{"formula": "Hf₅C₄N", "sg": "C2/m", "case": "neutral N antisite on the C site (site 2 of 2), 30-atom supercell, referenced to the pure elements", "xc": "r²SCAN+D3(BJ)-ATM", "remark": "doubtful: it includes the strain energy of another functional's geometry", "formation energy [eV]": -1.79}
{"formula": "HfInSe₂", "sg": "R3m", "case": "neutral Hf vacancy, 28-atom supercell, referenced to the pure elements", "xc": "PBEsol", "formation energy [eV]": 2.92}
{"formula": "MgRh₂NiN", "sg": "P4/mmm", "case": "neutral Ni vacancy, 30-atom supercell, referenced to the pure elements", "xc": "SOGGA11", "remark": "doubtful: it includes the strain energy of another functional's geometry", "formation energy [eV]": 0.96}
{"formula": "MnFeSi", "sg": "P3m1", "case": "neutral Mn antisite on the Fe site (next to 2 Mn and 6 Si), 36-atom supercell, referenced to the pure elements", "xc": "PET-OMat-S (machine-learned potential)", "remark": "not the ground state", "formation energy [eV]": 0.04}
{"formula": "Zr₄P₃S", "sg": "R3̄m", "case": "neutral S vacancy, 32-atom supercell, referenced to the pure elements", "xc": "r²SCAN+SOC", "remark": "doubtful: it includes the strain energy of another functional's geometry", "formation energy [eV]": 3.21}
{"formula": "Ga₄Al₃P₃As₄", "sg": "Cm", "case": "neutral H at an interstitial site, 28-atom supercell, referenced to the pure elements", "xc": "r²SCAN+rVV10", "formation energy [eV]": 1.93}
{"formula": "In₃AsSb₂", "sg": "Cm", "case": "neutral native Sb interstitial, 24-atom supercell, referenced to the pure elements", "xc": "r²SCAN", "remark": "doubtful: it includes the strain energy of another functional's geometry", "formation energy [eV]": 2.14}
{"formula": "Ti₂VO₆", "sg": "P4₂/mnm", "case": "neutral Ti antisite on the vanadium site, 36-atom supercell, referenced to the pure elements", "xc": "OFR2", "remark": "doubtful: it includes the strain energy of another functional's geometry", "formation energy [eV]": -2.19}
{"formula": "ordered In₀.₁₂₅Al₀.₈₇₅P₀.₇₅As₀.₂₅", "sg": "Cm", "case": "neutral As antisite on the Al site (site 4 of 7), 32-atom supercell, referenced to the pure elements", "xc": "LDA", "remark": "doubtful: it includes the strain energy of another functional's geometry", "formation energy [eV]": 2.48}
{"formula": "Ga₃Al₅N₇As", "sg": "Cm", "case": "neutral N vacancy (site 1 of 7), 32-atom supercell, referenced to the pure elements", "xc": "PBEsol", "formation energy [eV]": 4.87}
{"formula": "ordered Cd₀.₅Hg₀.₂₅Zn₀.₂₅Te", "sg": "Pmm2", "case": "neutral Cd antisite on the Zn site, 32-atom supercell, referenced to the pure elements", "xc": "r²SCAN", "formation energy [eV]": -0.04}
{"formula": "Ni₅InTe", "sg": "P4/mmm", "case": "neutral H at an interstitial site, 28-atom supercell, referenced to the pure elements", "xc": "r²SCAN", "formation energy [eV]": 0.09}
{"formula": "ordered Ta₀.₇₅Nb₀.₂₅W₂", "sg": "P3m1", "case": "neutral W vacancy (site 1 of 8), 36-atom supercell, referenced to the pure elements", "xc": "mBEEF", "remark": "doubtful: it includes the strain energy of another functional's geometry", "formation energy [eV]": 4.35}
{"formula": "LiRaFeF₆", "sg": "P312", "case": "neutral Cu at an interstitial site, 27-atom supercell, referenced to the pure elements", "xc": "PBEsol", "formation energy [eV]": 2.09}
{"formula": "Hf₂TiNi₄Ge₄", "sg": "Immm", "case": "neutral Ge vacancy (9-fold site), 33-atom supercell, referenced to the pure elements", "xc": "SevenNet-l3i5 (machine-learned potential)", "formation energy [eV]": 1.71}
{"formula": "In₇P₄Sb₃", "sg": "P1", "case": "neutral In antisite on the P site (site 3 of 4), 28-atom supercell, referenced to the pure elements", "xc": "r²SCAN", "formation energy [eV]": 2.02}
{"formula": "BaMg₂PtAu", "sg": "I4mm", "case": "neutral C at an interstitial site, 25-atom supercell, referenced to the pure elements", "xc": "r²SCAN", "formation energy [eV]": 1.67}
{"formula": "AgTl2CrCl6", "sg": "C2/m", "case": "neutral Cr interstitial, 30-atom cell, from the pure elements", "xc": "r²SCAN", "formation energy [eV]": 0.71}
{"formula": "ordered In₀.₅Al₀.₅P₀.₃₇₅As₀.₆₂₅", "sg": "Cm", "case": "neutral In antisite on the Al site (next to 4 As), 32-atom supercell, referenced to the pure elements", "xc": "PBEsol", "formation energy [eV]": 0.67}
{"formula": "ordered Sc₀.₃₇₅In₀.₁₂₅Al₀.₅N", "sg": "Cm", "case": "neutral Sc vacancy (site 1 of 3), 32-atom supercell, referenced to the pure elements", "xc": "PET-OMat-S (machine-learned potential)", "formation energy [eV]": 8.07}
{"formula": "HfSnSi₂O₈", "sg": "Cmmm", "case": "neutral Hf antisite on the Sn site, 48-atom supercell, referenced to the pure elements", "xc": "OFR2", "remark": "doubtful: it includes the strain energy of another functional's geometry", "formation energy [eV]": -5.57}
{"formula": "Mg₄ZrNb₃N₈", "sg": "R3̄m", "case": "neutral N vacancy (next to 3 Mg, 2 Nb and 1 Zr), 32-atom supercell, referenced to the pure elements", "xc": "r²SCAN+SOC", "remark": "doubtful: it includes the strain energy of another functional's geometry", "formation energy [eV]": 3.40}
{"formula": "Ta2SnSe4", "sg": "Cm", "case": "neutral Ta-on-Se antisite (3-fold site), 35-atom cell, from the pure elements", "xc": "r²SCAN", "formation energy [eV]": 3.53}
{"formula": "Ca₃Ga₄Al₂", "sg": "C2/m", "case": "neutral Ca vacancy (12-fold site), 27-atom supercell, referenced to the pure elements", "xc": "SevenNet-0 (machine-learned potential)", "formation energy [eV]": 2.11}
{"formula": "ordered PbSe₀.₃₇₅Te₀.₆₂₅", "sg": "P2/m", "case": "neutral Te vacancy (site 1 of 3), 32-atom supercell, referenced to the pure elements", "xc": "PBEsol", "remark": "doubtful", "formation energy [eV]": 2.06}
{"formula": "Ti10PdSb5", "sg": "C2", "case": "neutral Ti-on-Sb antisite (next to 2 Pd and 8 Ti), 32-atom cell, from the pure elements", "xc": "HSE06", "remark": "doubtful: it includes the strain energy of another functional's geometry", "formation energy [eV]": 1.67}
{"formula": "AsP", "case": "neutral P vacancy in a sheet, phosphorus-rich, 32 atoms/cell", "xc": "r²SCAN", "remark": "doubtful: a missing or small moment may come from starting with too little spin, or none", "formation energy [eV]": 2.06}
{"formula": "Pt₂S₃", "sg": "R3̄m", "case": "neutral S vacancy (site 1 of 3), sulfur-rich, 30 atoms/cell", "xc": "r²SCAN+D3(BJ)+SOC", "remark": "doubtful: it includes the strain energy of another functional's geometry", "formation energy [eV]": 2.41}
{"formula": "Ti₄N", "sg": "Cmmm", "case": "neutral native N interstitial, titanium-rich, 30 atoms/cell", "xc": "PBEsol", "formation energy [eV]": -0.37}
{"formula": "VMo", "sg": "Fd3̄m", "case": "neutral vanadium vacancy, vanadium-rich, 32 atoms/cell", "xc": "r²SCAN+D3(BJ)", "formation energy [eV]": 3.74}
{"formula": "MnIrCoAl", "sg": "F4̄3m", "case": "neutral Ir vacancy, 32-atom supercell, referenced to the pure elements", "xc": "PET-OMat-S (machine-learned potential)", "formation energy [eV]": 2.08}
{"formula": "YRh₃P", "sg": "I4mm", "case": "neutral Y vacancy, 25-atom supercell, referenced to the pure elements", "xc": "PBEsol", "formation energy [eV]": 5.48}